Calculated properties

CdZn₄SeTe₄ [#8] by DFT-r2SCAN -> shortest distance from Zn to its first shell of neighbours 2.457 Å, longest distance from Zn to its first shell of neighbours 2.649 Å